DFT results

Task: estimate the r2SCAN+rVV10 result for a neutral Y atom on Al's site in hydrogen-covered AlN(000-1) (H atop 3 of 4 outermost atoms, 1.00 nm² lateral cell) (remark: includes a rearrangement of the surface).
Answer: mean length of the Y atom's bonds to the host (in the fourth atomic layer) 2.29 Å